## tetragonal La₄Ni₃Sb₈ (P-4m2, tetragonal), point defect Bi_Sb (site 3 of 4), 12.5% Bi substitution
hybrid DFT (HSE06) results
density of states within about 0.4 eV of the Fermi level: 0.401 states/eV per atom

## monoclinic Al₈N₄P₂SbAs (Pm, monoclinic)
DFT (PBEsol) results
energy of formation: -0.55 eV/atom

## monoclinic ScBi₃Se₆ (P2₁/m, monoclinic), (010) face, thickness t = 8.0 Å
HISS+SOC results
ionization energy: 5.91 eV

## Ba3Ta4O12 (Im-3m)
HISS results
density of states within about 0.4 eV of the Fermi level: 0.139 states/eV per atom

## orthorhombic TiTaMo₂ (Cmcm, orthorhombic), (110) face, thickness t = 10.3 Å
DFT (r2SCAN) results
density of states within about 0.2 eV of the Fermi level: 1.123 states/eV per atom

## K2CuP (Cmcm), neutral K vacancy, 32-atom cell, from the pure elements
DFT (r2SCAN) results
defect formation energy: 1.15 eV

## orthorhombic LuSc₃CS₃ (Amm2, orthorhombic)
PET-OMAD-S (machine-learned potential) results
energy of formation: -1.70 eV/atom

## rhombohedral GaS (R-3m, rhombohedral), point defect Ni_S, 1 out of 14
r2SCAN+rVV10 results
substitution energy: 3.52 eV

## orthorhombic CoZnSn (Ama2, orthorhombic)
DFT (PBEsol) results
elastic Debye temperature: 320.9 K

## CdI₂, point defect Hg_Cd in a sheet, 1 out of 16
optPBE-vdW results
electron affinity: 4.61 eV

## orthorhombic Sr₂SiO₄ (Fddd, orthorhombic), (010) face, thickness t = 5.1 Å
hybrid DFT (HSE06) results
ionization energy: 6.02 eV

## Mg2AgInSe4 (Cm), (010) surface, 8.5 Å film
DFT (r2SCAN) results
calculated smallest direct gap: 1.674 eV

## Sr3Au2Sn (P4/mmm), (110) surface, 10.7 Å film
HSE12 results
remark: doubtful: it includes the strain energy of another functional's geometry
surface energy: 0.52 J/m2

## D022 NbAl₃
r2SCAN+SOC results
density of states within about 0.4 eV of the Fermi level: 0.160 states/eV per atom

## Sc4FeGa3 (P4/mmm), (110) surface, 9.1 Å film
r2SCAN+rVV10 results
remark: doubtful: it includes the strain energy of another functional's geometry
surface energy: 1.48 J/m2

## monoclinic Ba₂AgIn₂ (C2/m, monoclinic), (010) face, thickness t = 7.8 Å
HISS results
density of states within about 0.2 eV of the Fermi level: 0.540 states/eV per atom

## wolframite-type MgMoO₄, point defect Pd_Mg, 1 out of 4
hybrid DFT (HSE06) results
lattice constant a: 4.720 Å
lattice constant b: 5.753 Å
lattice constant c: 4.898 Å
mean distance from the doped site to its 6 nearest neighbours: 2.175 Å
change in volume per atom: 2.120 %

## MgI2 (R-3m)
rVV10 results
hole mass (harmonic mean over directions): 0.602 m_e

## tetragonal V₅Mo₃ (P4/mmm, tetragonal)
vdW-DF3-opt1 results
density of states within about 0.4 eV of the Fermi level: 1.106 states/eV per atom

## orthorhombic TcP₃ (Pnma, orthorhombic), (010) face, thickness t = 4.6 Å
HISS results
calculated band gap: 0.97 eV

## hexagonal Mg₄IrPdGe₂ (P-6m2, hexagonal)
DFT (r2SCAN) results
energy of formation: -0.50 eV/atom

## trigonal Sc₂Se (P-3m1, trigonal), neutral point defect V_Se, supercell size: 27 atoms
DFT (PBEsol) results
density of states within about 0.4 eV of the Fermi level: 1.197 states/eV per atom

## cubic NbIrNi₄ (F-43m, cubic), neutral point defect Ni_Ir, supercell size: 24 atoms
hybrid DFT (HSE06) results
density of states within about 0.4 eV of the Fermi level: 0.615 states/eV per atom

## triclinic Sn₇SiGe₈ (P1, triclinic), point defect P_Ge (site 2 of 8), 1 out of 16
hybrid DFT (HSE06) results
calculated gap between filled and empty levels: 0.000 eV